r²SCAN+rVV10 predicts that monoclinic PbS (lead sulfide) (P2_1/m, monoclinic) has a Pb 6s orbital occupancy per atom of 1.9, a mean energy of the filled lead 6s states measured from the valence band edge of -7.21 eV, a Pb 6p orbital occupancy per atom of 1.6, a S 3p orbital occupancy per atom of 4.6 and a mean energy of the filled sulfur 3p states measured from the valence band edge of -2.33 eV.
r2SCAN meta-GGA gives monoclinic Zr2TiNiPd3As4 (Pm, monoclinic) a mean Bader effective charge QB of Zr of 1.68 e, a mean Bader effective charge QB of Ti of 1.45 e, a mean Bader effective charge QB of Ni of -0.11 e, a mean Bader effective charge QB of Pd of -0.51 e and a mean Bader effective charge QB of As of -0.79 e.
r2SCAN meta-GGA predicts that tetragonal SrMo2Ge2C (P4/mmm, tetragonal) has a mean atomic volume of 17.2 Å^3/atom.
r2SCAN meta-GGA gives tetragonal YIrGa6 (P4/mmm, tetragonal) an electric field gradient (EFG) Vzz at yttrium nuclei of 6.04 ×10²¹ V/m² and an EFG asymmetry parameter η at the Y site of 0.00.
r2SCAN meta-GGA gives Ta2WAu (Cmmm) a mean Ta Bader volume of 15.5 Å3, a mean W Bader volume of 18.0 Å3 and a mean Au Bader volume of 19.5 Å3.
r²SCAN+rVV10 shifted to the HSE06 gap gives C9H14O3 (P-1) a n (λ = 589 nm, E at 36° to c) of 1.61, a principal refractive index at 589 nm (29° from b) of 1.66 and a n (λ = 589 nm, E at 57° to c) of 1.77.
r²SCAN+U gives monoclinic CuAs2O6 (C2/c, monoclinic) a Cu 3d orbital occupancy per atom of 9.1, a mean energy of the filled copper 3d states measured from the valence band edge of -3.30 eV, an As 4s orbital occupancy per atom of 0.5, a mean energy of the filled arsenic 4s states measured from the valence band edge of -9.65 eV, an As 4p orbital occupancy per atom of 1.2 and a mean energy of the filled arsenic 4p states measured from the valence band edge of -5.68 eV.
r2SCAN meta-GGA gives Ti2VCo3 (P-3m1) an electric field gradient (EFG) Vzz at titanium nuclei of 0.29 ×10²¹ V/m², an EFG asymmetry parameter η at the Ti site of 0.00, a modulus of the titanium nuclear quadrupole coupling e²Qq/h of 1.71 MHz, a highest ν_NQR(Ti) of 0.366 MHz, an electric field gradient (EFG) Vzz at vanadium nuclei of -0.43 ×10²¹ V/m² and an EFG asymmetry parameter η at the V site of 0.00.
r2SCAN meta-GGA predicts that monoclinic Ca9CdO10 (C2/m, monoclinic) has an electron effective mass along [10−1] of 0.48 m_e, an electron effective mass along [101] of 0.52 m_e and an electron effective mass along [010] of 0.58 m_e.
r2SCAN meta-GGA gives monoclinic NbVCo2Si2 (Pm, monoclinic) a Si 3p orbital occupancy per atom of 3.1 and a mean energy of the filled silicon 3p states measured from the valence band edge of -2.93 eV.
r2SCAN meta-GGA predicts that orthorhombic Ba2PdSn3 (Fmmm, orthorhombic) has a L* (CIELAB colour) of 70, a CIE 1976 a* coordinate of -1, a b* of 1 and a chroma (C*ab) of 2.
r²SCAN shifted to the HSE06 gap predicts that triclinic Li3Zr4F19 (P-1, triclinic) has a principal refractive index at 589 nm (45° from b) of 1.49, a n (λ = 589 nm, E at 39° to c) of 1.51 and a refractive index for 589 nm light polarised at an angle of 29° to the a-axis of 1.52.